Calculated properties

According to B3LYP-D4/C-PCM, the aqueous cleavage of the Si-O bond of SiF3-OSi(OH)3 (a cluster model of SiO2) by HF2⁻ (1 further explicit water, etchant at 1 mol/L, associative path) (remark: this method missed its lab check; with so few waters the barrier may be far off) has a free energy difference at 25 °C between the two points that fix the ωB97M-V barrier (upper minus lower) of 39.7 kJ/mol.